crystal & system & functional & remark & initial-state O 1s binding-energy shift (relative to its element's mean in the defect-free film) [eV] & initial-state O 1s binding-energy shift (relative to the same atom without the defect) [eV] \\
\hline
a-InGaZnO4 & O atom (bonded to 1 In, 1 Ga and 2 Zn; 3.35 Å from the defect) at an O vacancy (charge +2; the missing O was bonded to 1 In and 2 Ga; nearest metals In at 2.1 Å, Ga at 2.6 Å, Ga at 2.7 Å, Ga at 2.8 Å and Zn at 3.0 Å) & r²SCAN & not checked against measurements; a learned potential made the glass; includes a lasting rearrangement of the glass; without the cell's charged background, about 0.2 eV higher per unit of positive charge; with the core hole its sign may differ & 0.53 & 0.05 \\